Task: estimate the r2SCAN+rVV10 result for the (11-20) facet of Ti4CrFe2Ni (R3m) (slab thickness = 10.6 Å) (remark: doubtful).
Answer: vacuum work function 4.59 eV

Q: What does GGA-PBE give for Sn_Sb in Al5As4Sb (I-4) (1 of 4 replaced)?
A: The substitution energy is 1.57 eV.

Task: estimate the GGA-PBEsol result for the (11-20) facet of Al2B3As5 (R3m) (slab thickness = 3.6 Å).
Answer: calculated bandgap 1.48 eV

Task: estimate the DFT-LDA result for the (001) facet of Co2GeSi (P2_1) (slab thickness = 13.5 Å) (remark: doubtful: it includes the strain energy of another functional's geometry).
Answer: specific surface energy 2.36 J/m²